extra Fe atom in amorphous fluorosilicate glass (SiOF) with 7% F, charge state q = +2, lowest-energy site per supercell, averaged over supercells by DFT-r2SCAN (remark: this method missed its lab check; the glass is a bond-switching model) => nearest-neighbor distance of Fe 2.01 angstrom